Relaxed structures from a DFT study of Al on Si's site at the Si core of the basal 90° Shockley partial in SiC (P63mc)

They can include metastable forms and reference structures, such as a clean host or a free molecule. Learned potentials proposed many of the starting structures, and made any amorphous part.

The defect in the dipole's cell (AlC448Si447, charge -1), relaxed in r2SCAN:
896
Lattice="19.5304 -20.1947 -1.4829 17.7455 20.1947 1.5496 0 0 12.3107" pbc="T T T"
C 7.011 -2.979 -0.085
Si 5.333 -2.254 -0.105
C 19.106 -17.97 -0.037
Si 20.902 -17.346 -0.037
C 20.986 -15.451 -0.012
C 15.692 -15.424 -0.016
Si 17.463 -14.802 -0.01
Si 22.777 -14.827 -0.005
C 17.501 -12.908 0.012
C 22.816 -12.922 0.022
Si 15.736 -12.277 0.013
Si 21.042 -12.286 0.02
Si 26.389 -12.314 0.046
C 10.43 -10.412 0.025
C 15.737 -10.396 0.033
C 21.053 -10.391 0.04
Si 13.962 -9.78 0.032
Si 19.272 -9.76 0.041
Si 24.619 -9.747 0.05
C 8.648 -7.951 0.004
Si 10.42 -7.358 0.037
C 31.812 -5.316 0.027
Si 6.935 -4.854 -0.033
Si 28.178 -4.57 0.038
C 33.736 -2.81 -0.009
C 28.168 -2.601 0.003
Si 31.966 -2.146 -0.023
C 26.399 -10.397 0.052
C 13.942 -7.9 0.051
C 19.25 -7.864 0.061
C 24.616 -7.831 0.066
C 29.972 -7.824 0.052
Si 15.696 -7.259 0.061
Si 21.022 -7.23 0.067
Si 26.399 -7.175 0.067
C 10.412 -5.508 0.062
C 15.645 -5.375 0.086
C 20.967 -5.34 0.089
C 26.383 -5.257 0.082
Si 12.139 -4.819 0.085
Si 17.392 -4.727 0.092
Si 22.737 -4.691 0.097
C 12.084 -2.934 0.133
C 17.277 -2.835 0.116
C 22.619 -2.801 0.127
Si 15.482 -2.218 0.126
Si 20.795 -2.183 0.121
Si 26.218 -2.063 0.134
C 20.575 -0.302 0.14
Si 18.771 0.325 0.13
Si 10.321 -2.408 0.156
C 15.254 -0.333 0.154
Si 13.428 0.279 0.199
Si 24.029 0.381 0.198
C 25.832 -0.218 0.304
C 9.897 -0.574 0.452
C 8.309 -0.559 1.1
C 29.626 -0.195 1.306
C 4.437 -2.875 1.446
Si 7.89 -2.392 1.441
Si 2.713 -2.214 1.449
C 2.932 -0.318 1.409
Si 4.76 0.292 1.363
Si 31.41 0.388 1.425
C 4.939 2.183 1.428
Si 6.778 2.767 1.437
Si 18.246 -17.333 1.504
C 23.658 -15.471 1.53
C 18.331 -15.441 1.525
Si 14.832 -14.778 1.526
Si 20.111 -14.812 1.53
C 14.859 -12.894 1.549
Si 13.09 -12.274 1.549
Si 7.767 -7.352 1.537
C 7.78 -5.494 1.52
C 31 -2.758 1.53
Si 34.669 -2.184 1.524
Si 29.207 -2.045 1.501
C 34.882 -0.291 1.486
Si 36.684 0.333 1.498
C 31.592 2.276 1.495
Si 33.361 2.882 1.509
Si 28.156 3.01 1.533
C 6.821 4.676 1.494
C 28.177 4.866 1.538
Si 29.942 5.446 1.537
Si 10.429 10.44 1.544
C 15.799 12.31 1.53
C 21.098 12.285 1.533
Si 17.584 12.932 1.527
Si 22.871 12.886 1.534
Si 12.241 12.977 1.528
C 17.644 14.825 1.505
C 22.908 14.764 1.51
Si 14.098 15.487 1.502
Si 19.435 15.452 1.499
C 19.555 17.349 1.468
Si 17.811 17.996 1.468
C 20.152 -12.913 1.554
C 25.489 -12.946 1.577
Si 18.383 -12.283 1.555
Si 23.713 -12.295 1.567
C 13.089 -10.406 1.567
C 18.389 -10.394 1.575
C 23.725 -10.39 1.584
Si 11.313 -9.807 1.565
Si 16.613 -9.765 1.576
Si 21.942 -9.754 1.583
Si 27.291 -9.745 1.595
C 11.303 -7.944 1.577
C 16.589 -7.875 1.596
C 21.928 -7.851 1.603
C 27.296 -7.819 1.602
Si 13.054 -7.299 1.592
Si 18.352 -7.242 1.603
Si 23.707 -7.208 1.608
Si 29.079 -7.168 1.59
C 13.019 -5.424 1.62
C 18.295 -5.355 1.626
C 23.665 -5.312 1.629
C 29.092 -5.235 1.578
Si 9.542 -4.918 1.601
Si 14.752 -4.752 1.63
Si 20.054 -4.712 1.632
Si 30.923 -4.657 1.563
Si 25.445 -4.642 1.632
C 10.509 2.085 1.649
Si 12.304 2.769 1.648
Si 17.7 2.837 1.642
Si 22.983 2.866 1.635
C 12.236 4.673 1.605
C 17.613 4.727 1.612
C 22.92 4.76 1.609
Si 8.627 5.288 1.561
Si 14.021 5.332 1.604
Si 19.381 5.364 1.607
Si 24.669 5.433 1.581
C 8.636 7.22 1.555
C 13.991 7.24 1.579
C 19.338 7.259 1.583
C 24.637 7.313 1.584
C 29.956 7.319 1.558
Si 12.204 7.865 1.57
Si 17.559 7.879 1.578
Si 22.869 7.895 1.58
Si 28.18 7.921 1.56
C 12.206 9.779 1.551
C 17.549 9.772 1.557
C 22.854 9.77 1.562
Si 15.776 10.408 1.551
Si 21.088 10.397 1.555
Si 26.397 10.378 1.564
C 9.557 -3.087 1.666
C 14.651 -2.859 1.662
C 19.933 -2.821 1.657
C 25.349 -2.747 1.672
Si 12.868 -2.26 1.682
Si 18.127 -2.2 1.657
Si 23.485 -2.155 1.673
C 17.919 -0.315 1.671
C 23.213 -0.288 1.728
Si 16.107 0.31 1.683
Si 21.419 0.344 1.685
C 15.935 2.202 1.651
C 21.231 2.232 1.659
C 26.464 2.359 1.708
C 12.577 -0.377 1.764
Si 10.706 0.185 1.892
Si 26.623 0.542 1.898
Si 7.493 0.206 2.747
Si 28.835 0.543 2.817
C 5.62 -0.36 2.874
C 19.107 -17.97 3.04
Si 20.903 -17.346 3.04
Si 6.935 -4.853 3.044
C 7.011 -2.979 2.993
Si 5.333 -2.254 2.973
C 32.241 -0.262 2.977
Si 2.074 0.321 2.957
Si 34.036 0.35 3.02
C 7.685 2.105 2.967
C 2.243 2.213 2.98
C 34.21 2.24 3.046
C 29.026 2.39 3.046
Si 4.057 2.826 2.975
Si 30.772 2.94 3.045
Si 5.931 5.333 3.034
C 14.976 14.842 3.044
C 20.289 14.808 3.044
Si 22.07 15.421 3.04
Si 16.778 15.466 3.039
C 16.896 17.364 3.013
C 20.986 -15.451 3.065
C 15.692 -15.424 3.061
Si 17.463 -14.802 3.067
Si 22.777 -14.827 3.073
C 17.501 -12.908 3.09
C 22.816 -12.922 3.1
Si 15.736 -12.277 3.091
Si 21.042 -12.286 3.098
Si 26.389 -12.314 3.124
C 10.429 -10.415 3.101
C 15.737 -10.396 3.11
C 21.053 -10.392 3.118
C 26.399 -10.397 3.13
Si 13.963 -9.78 3.11
Si 19.272 -9.76 3.118
Si 24.619 -9.747 3.127
C 8.649 -7.95 3.083
C 13.942 -7.9 3.129
C 19.25 -7.864 3.139
C 24.616 -7.832 3.143
C 29.972 -7.825 3.13
Si 10.421 -7.357 3.115
Si 15.696 -7.259 3.138
Si 21.022 -7.23 3.145
Si 26.399 -7.175 3.145
C 10.412 -5.507 3.139
C 31.813 -5.317 3.105
Si 28.179 -4.572 3.115
C 33.737 -2.811 3.069
C 28.17 -2.603 3.082
Si 31.967 -2.148 3.054
Si 9.545 2.692 3.139
C 9.528 4.626 3.118
C 14.934 4.711 3.149
C 25.543 4.831 3.133
C 30.815 4.816 3.071
Si 11.32 5.297 3.133
Si 16.71 5.353 3.145
Si 22.033 5.378 3.141
Si 27.296 5.461 3.085
C 11.31 7.221 3.111
C 16.67 7.253 3.121
C 21.993 7.268 3.122
C 27.294 7.327 3.097
Si 9.531 7.867 3.095
Si 14.885 7.873 3.115
Si 20.22 7.882 3.118
Si 25.517 7.913 3.111
C 9.536 9.789 3.084
C 14.881 9.773 3.093
C 20.206 9.768 3.098
C 25.512 9.777 3.106
Si 13.104 10.418 3.087
Si 18.438 10.403 3.092
Si 23.738 10.385 3.097
C 13.126 12.329 3.07
C 18.457 12.3 3.069
C 23.739 12.26 3.078
Si 14.919 12.945 3.065
Si 20.234 12.918 3.067
C 15.644 -5.375 3.164
C 20.967 -5.34 3.167
C 26.383 -5.257 3.16
Si 12.139 -4.819 3.162
Si 17.392 -4.727 3.169
Si 22.737 -4.692 3.175
C 12.084 -2.934 3.211
C 17.277 -2.835 3.194
C 22.618 -2.803 3.207
Si 10.321 -2.408 3.234
Si 15.482 -2.218 3.203
Si 20.793 -2.185 3.199
Si 26.221 -2.074 3.215
C 15.254 -0.333 3.231
C 20.572 -0.304 3.219
Si 18.769 0.324 3.209
C 13.243 2.171 3.2
C 18.596 2.216 3.188
C 23.863 2.258 3.193
Si 15.018 2.818 3.185
Si 20.351 2.852 3.184
Si 25.578 2.96 3.174
C 20.272 4.739 3.153
Si 13.428 0.279 3.276
Si 24.045 0.37 3.273
C 25.836 -0.23 3.387
C 9.897 -0.574 3.53
C 8.309 -0.558 4.178
C 29.632 -0.199 4.388
Si 4.76 0.292 4.441
C 4.437 -2.875 4.524
Si 7.89 -2.392 4.519
Si 2.713 -2.214 4.527
C 2.932 -0.318 4.487
Si 31.415 0.386 4.504
C 4.939 2.183 4.506
Si 6.778 2.767 4.515
C 19.555 17.35 4.545
Si 17.811 17.996 4.546
C 18.008 19.892 4.519
Si 18.249 -17.333 4.582
C 23.658 -15.471 4.608
C 18.332 -15.441 4.603
Si 14.833 -14.778 4.604
Si 20.112 -14.812 4.608
C 14.858 -12.894 4.626
C 20.153 -12.913 4.632
Si 13.09 -12.274 4.627
Si 18.384 -12.283 4.632
Si 23.713 -12.295 4.645
C 13.089 -10.406 4.644
Si 11.313 -9.808 4.642
Si 7.767 -7.351 4.615
C 7.779 -5.494 4.598
Si 30.924 -4.658 4.641
C 31.002 -2.76 4.607
Si 34.67 -2.184 4.601
Si 29.21 -2.049 4.58
C 34.883 -0.291 4.565
Si 36.684 0.333 4.576
C 31.597 2.274 4.576
Si 33.365 2.881 4.588
Si 28.166 3.015 4.598
C 6.821 4.676 4.571
C 28.178 4.867 4.615
Si 8.627 5.287 4.639
Si 29.946 5.448 4.613
C 8.636 7.219 4.633
C 29.954 7.319 4.635
Si 12.204 7.865 4.648
Si 28.177 7.918 4.637
C 12.206 9.779 4.629
C 17.549 9.772 4.635
C 22.856 9.767 4.639
Si 10.429 10.44 4.622
Si 15.776 10.408 4.629
Si 21.089 10.396 4.633
Si 26.398 10.38 4.642
C 15.799 12.31 4.607
C 21.099 12.284 4.611
Si 17.584 12.932 4.604
Si 22.872 12.886 4.612
Si 12.241 12.976 4.606
C 17.644 14.825 4.582
C 22.908 14.764 4.588
Si 14.098 15.486 4.58
Si 19.435 15.452 4.577
C 25.489 -12.946 4.655
C 18.389 -10.394 4.653
C 23.725 -10.39 4.662
Si 16.613 -9.765 4.653
Si 21.942 -9.754 4.661
Si 27.291 -9.746 4.672
C 11.303 -7.945 4.654
C 16.589 -7.875 4.674
C 21.928 -7.852 4.68
C 27.296 -7.819 4.68
Si 13.054 -7.299 4.67
Si 18.352 -7.242 4.681
Si 23.707 -7.209 4.686
Si 29.079 -7.168 4.668
C 13.019 -5.424 4.697
C 18.294 -5.355 4.704
C 23.664 -5.313 4.707
C 29.093 -5.236 4.656
Si 9.542 -4.918 4.679
Si 14.752 -4.752 4.707
Si 20.054 -4.713 4.71
Si 25.444 -4.645 4.711
C 9.557 -3.087 4.744
C 14.651 -2.859 4.74
C 19.932 -2.822 4.735
Si 18.126 -2.201 4.735
Si 23.485 -2.155 4.749
C 17.917 -0.316 4.749
C 10.509 2.085 4.726
C 15.934 2.202 4.73
C 21.244 2.23 4.726
C 26.429 2.39 4.727
Si 12.303 2.769 4.725
Si 17.698 2.838 4.72
Si 22.988 2.875 4.721
C 12.236 4.673 4.682
C 17.612 4.727 4.69
C 22.919 4.761 4.688
Si 14.02 5.332 4.681
Si 19.38 5.365 4.685
Si 24.664 5.428 4.667
C 13.99 7.24 4.657
C 19.337 7.259 4.661
C 24.641 7.302 4.654
Si 17.558 7.88 4.656
Si 22.869 7.892 4.655
C 25.349 -2.751 4.75
Si 12.868 -2.26 4.76
C 12.576 -0.377 4.842
C 23.216 -0.28 4.802
Si 16.106 0.309 4.761
Si 21.418 0.34 4.761
Si 10.705 0.185 4.97
Si 26.622 0.546 4.96
Si 7.492 0.206 5.825
Si 28.834 0.549 5.883
C 5.62 -0.36 5.952
Si 2.074 0.321 6.035
C 7.685 2.105 6.045
C 19.107 -17.97 6.119
Si 20.903 -17.346 6.119
C 20.986 -15.451 6.143
C 15.693 -15.424 6.138
Si 17.464 -14.802 6.145
Si 6.935 -4.853 6.122
C 7.011 -2.979 6.071
C 33.738 -2.811 6.147
Si 5.333 -2.254 6.051
Si 31.968 -2.148 6.132
C 32.243 -0.263 6.056
Si 34.038 0.35 6.099
C 2.243 2.213 6.058
C 34.214 2.239 6.123
C 29.014 2.394 6.116
Si 4.057 2.826 6.053
Si 30.77 2.942 6.119
C 30.814 4.817 6.148
Si 5.931 5.333 6.111
C 13.126 12.329 6.148
C 18.457 12.3 6.147
Si 14.919 12.945 6.143
Si 20.234 12.918 6.145
C 14.976 14.841 6.122
C 20.289 14.808 6.121
Si 22.07 15.421 6.118
Si 16.778 15.466 6.117
C 16.896 17.363 6.091
Si 22.777 -14.827 6.151
C 17.501 -12.908 6.167
C 22.816 -12.922 6.178
Si 15.737 -12.276 6.168
Si 21.042 -12.287 6.176
Si 26.389 -12.314 6.201
C 10.429 -10.415 6.177
C 15.737 -10.396 6.187
C 21.053 -10.392 6.195
C 26.399 -10.397 6.208
Si 13.963 -9.78 6.187
Si 19.272 -9.76 6.196
Si 24.619 -9.747 6.205
C 8.649 -7.95 6.159
C 13.942 -7.9 6.206
C 19.25 -7.864 6.216
C 24.616 -7.832 6.221
C 29.973 -7.825 6.208
Si 10.421 -7.357 6.192
Si 15.696 -7.259 6.216
Si 21.022 -7.23 6.222
Si 26.399 -7.177 6.223
C 10.412 -5.507 6.216
C 15.644 -5.375 6.241
C 20.967 -5.34 6.244
C 26.384 -5.259 6.237
C 31.813 -5.317 6.183
Si 12.139 -4.819 6.24
Si 17.392 -4.727 6.247
Si 28.179 -4.573 6.193
C 28.17 -2.603 6.158
Si 9.545 2.692 6.217
C 9.527 4.626 6.196
C 14.933 4.711 6.227
C 20.273 4.738 6.229
C 25.543 4.834 6.211
Si 11.32 5.297 6.211
Si 16.709 5.354 6.223
Si 22.032 5.379 6.223
Si 27.299 5.463 6.165
C 11.31 7.221 6.189
C 16.669 7.253 6.198
C 21.994 7.268 6.199
C 27.295 7.327 6.175
Si 9.531 7.866 6.173
Si 14.884 7.873 6.192
Si 20.22 7.882 6.196
Si 25.518 7.91 6.188
C 9.537 9.789 6.161
C 14.881 9.773 6.171
C 20.206 9.768 6.175
C 25.511 9.774 6.182
Si 13.104 10.418 6.165
Si 18.438 10.403 6.169
Si 23.738 10.384 6.175
C 23.739 12.26 6.156
Si 22.737 -4.692 6.252
C 12.084 -2.934 6.288
C 17.276 -2.835 6.272
C 22.618 -2.801 6.282
Si 10.321 -2.408 6.312
Si 15.482 -2.219 6.281
Si 20.792 -2.186 6.276
Si 26.222 -2.073 6.29
C 15.253 -0.334 6.309
C 20.573 -0.304 6.296
Si 18.769 0.324 6.286
C 13.242 2.171 6.277
C 18.601 2.216 6.262
C 23.864 2.26 6.27
Si 15.017 2.818 6.262
Si 20.357 2.851 6.259
Si 25.571 2.97 6.252
Si 13.427 0.278 6.354
Si 24.048 0.371 6.353
C 25.844 -0.221 6.459
C 9.897 -0.574 6.608
C 8.309 -0.559 7.256
C 29.622 -0.195 7.46
Si 4.76 0.292 7.519
C 4.437 -2.875 7.602
Si 7.89 -2.392 7.597
Si 2.713 -2.214 7.604
C 2.932 -0.318 7.565
C 34.883 -0.291 7.643
Si 31.411 0.387 7.579
C 4.939 2.183 7.583
C 31.598 2.275 7.648
Si 6.778 2.767 7.593
C 6.821 4.676 7.649
C 19.555 17.35 7.623
Si 17.811 17.996 7.624
C 18.008 19.892 7.597
Si 18.246 -17.333 7.66
C 23.658 -15.471 7.686
C 18.331 -15.441 7.681
Si 14.834 -14.776 7.681
Si 20.111 -14.812 7.686
C 14.86 -12.893 7.703
C 20.153 -12.913 7.71
C 25.489 -12.946 7.732
Si 13.091 -12.273 7.705
Si 18.383 -12.283 7.71
Si 23.713 -12.295 7.723
C 13.089 -10.405 7.722
C 18.389 -10.394 7.73
C 23.725 -10.39 7.739
Si 11.313 -9.807 7.719
Si 16.613 -9.765 7.731
Si 21.942 -9.755 7.739
C 11.303 -7.944 7.731
Si 7.767 -7.352 7.692
Si 13.054 -7.299 7.747
Si 29.079 -7.168 7.746
C 7.78 -5.494 7.676
C 29.093 -5.236 7.733
Si 30.924 -4.658 7.719
C 31 -2.758 7.685
Si 34.67 -2.184 7.679
Si 29.207 -2.047 7.657
Si 36.684 0.334 7.654
Si 33.365 2.882 7.663
Si 28.168 3.019 7.677
C 28.179 4.87 7.693
Si 8.627 5.287 7.716
Si 29.947 5.449 7.692
C 8.636 7.219 7.711
C 13.99 7.24 7.734
C 19.337 7.259 7.738
C 24.642 7.302 7.73
C 29.955 7.321 7.713
Si 12.204 7.865 7.725
Si 17.558 7.88 7.734
Si 22.869 7.892 7.734
Si 28.178 7.919 7.717
C 12.206 9.779 7.706
C 17.549 9.772 7.712
C 22.856 9.767 7.717
Si 10.429 10.44 7.7
Si 15.776 10.408 7.706
Si 21.089 10.396 7.711
Si 26.398 10.38 7.719
C 15.799 12.31 7.685
C 21.099 12.284 7.688
Si 17.584 12.932 7.682
Si 22.872 12.886 7.689
Si 12.241 12.976 7.684
C 17.644 14.825 7.66
C 22.908 14.764 7.665
Si 14.099 15.486 7.658
Si 19.435 15.452 7.655
Si 27.291 -9.746 7.75
C 16.588 -7.875 7.752
C 21.928 -7.852 7.758
C 27.296 -7.819 7.758
Si 18.352 -7.243 7.758
Si 23.706 -7.209 7.763
C 13.019 -5.424 7.775
C 18.294 -5.355 7.782
C 23.664 -5.313 7.784
Si 9.542 -4.918 7.757
Si 14.752 -4.752 7.785
Si 20.054 -4.713 7.788
Si 25.444 -4.646 7.787
C 9.557 -3.087 7.822
C 14.651 -2.859 7.818
C 19.932 -2.822 7.812
C 25.349 -2.751 7.824
Si 12.868 -2.261 7.837
Si 18.126 -2.201 7.812
Si 23.485 -2.156 7.825
C 17.917 -0.316 7.826
Si 16.106 0.309 7.838
Si 21.418 0.339 7.839
C 10.509 2.085 7.804
C 15.934 2.202 7.805
C 21.245 2.23 7.802
C 26.431 2.392 7.78
Si 12.303 2.769 7.803
Si 17.698 2.838 7.795
Si 22.989 2.875 7.806
C 12.236 4.672 7.76
C 17.612 4.727 7.766
C 22.919 4.761 7.766
Si 14.02 5.332 7.759
Si 19.379 5.365 7.763
Si 24.665 5.428 7.753
C 12.576 -0.377 7.92
C 23.217 -0.28 7.876
Si 10.705 0.185 8.047
Si 26.621 0.549 8.045
Si 7.493 0.206 8.902
C 5.62 -0.36 9.029
Si 28.833 0.559 8.962
C 7.011 -2.979 9.148
Si 5.333 -2.254 9.128
C 32.239 -0.261 9.133
Si 2.074 0.321 9.112
C 7.685 2.105 9.123
C 2.243 2.213 9.136
Si 4.057 2.826 9.131
C 19.106 -17.97 9.196
Si 20.902 -17.346 9.196
C 20.986 -15.451 9.221
C 15.692 -15.424 9.217
Si 17.463 -14.802 9.223
Si 22.777 -14.827 9.228
C 17.501 -12.908 9.245
Si 15.736 -12.277 9.246
C 8.648 -7.95 9.237
Si 6.935 -4.853 9.2
C 33.736 -2.81 9.225
C 28.169 -2.603 9.235
Si 31.966 -2.147 9.21
Si 34.035 0.35 9.176
C 34.21 2.24 9.202
C 29.031 2.401 9.184
Si 30.776 2.946 9.192
C 30.817 4.82 9.225
Si 5.931 5.333 9.189
Si 27.298 5.463 9.247
C 9.537 9.789 9.239
C 14.881 9.773 9.249
Si 13.104 10.418 9.243
Si 18.438 10.403 9.247
C 13.126 12.329 9.225
C 18.457 12.3 9.225
C 23.739 12.26 9.233
Si 14.919 12.945 9.221
Si 20.234 12.918 9.223
C 14.976 14.841 9.2
C 20.289 14.808 9.199
Si 22.07 15.421 9.195
Si 16.778 15.466 9.195
C 16.896 17.363 9.168
C 22.816 -12.922 9.255
Si 21.042 -12.287 9.253
Si 26.389 -12.314 9.279
C 10.43 -10.412 9.254
C 15.737 -10.396 9.265
C 21.052 -10.392 9.273
C 26.399 -10.397 9.285
Si 13.962 -9.78 9.265
Si 19.272 -9.76 9.274
Si 24.619 -9.747 9.283
C 13.942 -7.9 9.284
C 19.25 -7.864 9.294
C 24.616 -7.832 9.299
C 29.972 -7.824 9.286
Si 10.42 -7.358 9.27
Si 15.696 -7.259 9.294
Si 21.022 -7.23 9.3
Si 26.399 -7.176 9.3
C 10.412 -5.508 9.294
C 15.644 -5.375 9.319
C 20.967 -5.34 9.322
C 26.383 -5.257 9.315
C 31.813 -5.316 9.261
Si 12.139 -4.819 9.318
Si 17.392 -4.727 9.325
Si 22.737 -4.693 9.329
Si 28.179 -4.572 9.27
C 17.277 -2.835 9.35
C 18.597 2.216 9.336
C 23.866 2.258 9.347
Si 9.545 2.692 9.294
Si 15.018 2.818 9.34
Si 20.351 2.851 9.334
Si 25.581 2.962 9.328
C 9.528 4.626 9.274
C 14.934 4.711 9.304
C 20.272 4.739 9.305
C 25.544 4.832 9.289
Si 11.32 5.297 9.289
Si 16.71 5.353 9.301
Si 22.033 5.378 9.304
C 11.31 7.221 9.266
C 16.67 7.253 9.276
C 21.993 7.268 9.276
C 27.294 7.328 9.254
Si 9.531 7.866 9.25
Si 14.885 7.873 9.27
Si 20.22 7.882 9.274
Si 25.517 7.914 9.266
C 20.206 9.768 9.253
C 25.512 9.777 9.258
Si 23.738 10.385 9.253
C 12.084 -2.934 9.366
C 22.618 -2.803 9.358
Si 10.321 -2.408 9.389
Si 15.482 -2.218 9.359
Si 20.793 -2.185 9.354
Si 26.219 -2.075 9.366
C 15.254 -0.333 9.387
C 20.573 -0.304 9.372
Si 13.428 0.279 9.432
Si 18.769 0.324 9.363
Si 24.048 0.368 9.432
C 13.243 2.171 9.355
C 25.838 -0.233 9.533
C 9.897 -0.574 9.685
C 8.309 -0.559 10.333
C 29.619 -0.191 10.537
C 2.932 -0.318 10.642
Si 4.76 0.292 10.596
Si 18.246 -17.333 10.737
C 4.437 -2.875 10.679
Si 7.89 -2.392 10.674
Si 2.713 -2.214 10.682
Si 29.205 -2.044 10.734
C 34.882 -0.291 10.72
Si 36.684 0.334 10.731
Si 31.407 0.39 10.657
C 4.939 2.183 10.661
C 31.591 2.277 10.728
Si 6.778 2.767 10.67
Si 33.361 2.882 10.743
Si 28.166 3.014 10.745
C 6.821 4.676 10.727
C 17.644 14.825 10.738
C 22.908 14.764 10.743
Si 14.098 15.487 10.735
Si 19.435 15.452 10.732
C 19.555 17.35 10.701
Si 17.811 17.996 10.701
C 18.009 19.892 10.675
C 23.658 -15.472 10.763
C 18.331 -15.441 10.758
Si 14.831 -14.778 10.759
Si 20.111 -14.812 10.764
C 14.859 -12.894 10.781
C 20.152 -12.913 10.787
C 25.489 -12.946 10.81
Si 13.09 -12.274 10.783
Si 18.383 -12.283 10.788
Si 23.713 -12.295 10.8
C 13.088 -10.406 10.8
C 18.389 -10.394 10.808
C 23.725 -10.39 10.817
Si 11.312 -9.807 10.798
Si 16.613 -9.765 10.809
Si 21.942 -9.754 10.817
Si 27.291 -9.745 10.828
C 11.303 -7.944 10.809
C 16.588 -7.875 10.829
C 21.928 -7.852 10.836
C 27.296 -7.819 10.835
Si 7.767 -7.352 10.77
Si 13.054 -7.299 10.825
Si 18.352 -7.242 10.836
Si 23.707 -7.208 10.841
Si 29.079 -7.167 10.824
C 7.78 -5.494 10.753
C 29.092 -5.235 10.811
Si 9.542 -4.918 10.835
Si 30.923 -4.656 10.796
C 30.998 -2.757 10.762
Si 34.669 -2.184 10.757
C 26.477 2.354 10.793
C 12.236 4.672 10.838
C 17.612 4.727 10.844
C 22.92 4.76 10.843
C 28.181 4.869 10.771
Si 8.627 5.287 10.794
Si 14.021 5.332 10.837
Si 19.381 5.364 10.841
Si 24.668 5.437 10.835
Si 29.944 5.449 10.77
C 8.636 7.219 10.788
C 13.991 7.24 10.812
C 19.338 7.259 10.816
C 24.637 7.314 10.799
C 29.957 7.321 10.79
Si 12.204 7.865 10.803
Si 17.559 7.879 10.812
Si 22.869 7.896 10.809
Si 28.181 7.922 10.795
C 12.206 9.779 10.784
C 17.549 9.772 10.79
C 22.853 9.771 10.794
Si 10.429 10.44 10.777
Si 15.776 10.408 10.784
Si 21.088 10.397 10.789
Si 26.397 10.378 10.798
C 15.799 12.31 10.763
C 21.098 12.285 10.766
Si 17.584 12.932 10.76
Si 22.871 12.886 10.767
Si 12.241 12.977 10.762
C 13.019 -5.424 10.853
C 18.295 -5.355 10.859
C 23.664 -5.312 10.862
Si 14.752 -4.752 10.863
Si 20.054 -4.712 10.866
Si 25.445 -4.644 10.866
C 9.557 -3.087 10.899
C 14.651 -2.859 10.895
C 19.933 -2.821 10.89
C 25.349 -2.749 10.904
Si 12.868 -2.261 10.915
Si 18.127 -2.2 10.89
Si 23.485 -2.156 10.902
C 17.919 -0.315 10.904
Si 16.107 0.31 10.916
Si 21.42 0.343 10.915
C 10.509 2.085 10.882
C 15.935 2.202 10.884
C 21.232 2.231 10.869
Si 12.304 2.769 10.881
Si 17.7 2.837 10.874
Si 22.984 2.866 10.891
C 12.577 -0.377 10.997
C 23.214 -0.289 10.95
Si 10.706 0.185 11.125
Si 26.619 0.551 11.116
Si 7.493 0.206 11.98
Si 28.824 0.55 12.046
C 5.62 -0.36 12.107
C 32.239 -0.261 12.209
Si 2.074 0.321 12.19
C 7.685 2.105 12.2
C 2.243 2.213 12.213
Si 4.056 2.826 12.208
C 16.896 17.364 12.246
Si 34.035 0.35 12.253
C 34.209 2.24 12.279
C 29.01 2.395 12.273
Si 30.763 2.943 12.276
C 30.814 4.817 12.303
Si 5.931 5.333 12.267
Si 27.288 5.47 12.321
C 11.31 7.221 12.344
C 27.306 7.339 12.331
Si 9.531 7.867 12.328
Si 14.885 7.873 12.348
Si 25.519 7.903 12.344
C 9.536 9.789 12.317
C 14.881 9.773 12.326
C 20.206 9.768 12.331
C 25.511 9.773 12.337
Si 13.104 10.418 12.32
Si 18.438 10.403 12.325
Si 23.738 10.384 12.331
C 13.126 12.329 12.303
C 18.456 12.3 12.302
C 23.739 12.26 12.311
Si 14.919 12.946 12.298
Si 20.234 12.918 12.3
C 14.976 14.842 12.278
C 20.289 14.808 12.277
Si 22.07 15.421 12.273
Si 16.778 15.466 12.273
C 13.244 2.171 12.433
C 18.6 2.216 12.417
C 23.779 2.219 12.425
Si 9.545 2.692 12.372
Si 15.019 2.818 12.417
Si 20.357 2.85 12.414
Al 25.57 2.962 12.404
C 9.528 4.626 12.351
C 14.934 4.711 12.382
C 20.274 4.738 12.384
C 25.544 4.913 12.361
Si 11.32 5.297 12.366
Si 16.71 5.353 12.378
Si 22.035 5.378 12.377
C 16.67 7.253 12.354
C 21.995 7.269 12.354
Si 20.222 7.882 12.351
C 18.008 19.892 13.752
